Formula & System & Functional & N↑ − N↓ in the atom's Voronoi cell [electrons] \\
\hline
3C-SiC & vacancy on the Si sublattice neighboring a P dopant on a Si site (V_Si–P_Si), 3C polytype, charge -1, spin 1, about Cs symmetry, nucleus: Si with 4 C at 1.82 to 1.92 Å, 1.82 Å from the atom with the most spin, mean of 2 alike & DD-PBE0 on HSE06 geometries & 0.011 \\